Compound	Space group	Theory	Computed E_gap [eV]
CaBi2S4	R-3m, rhombohedral	HSE06	2.04
K2MnTe2	Ibam	HSE06	3.20
RbLuHf2O6	P21/m, monoclinic	r²SCAN+rVV10	4.63
LiTlBe2S4	I-4, tetragonal	HSE06	2.47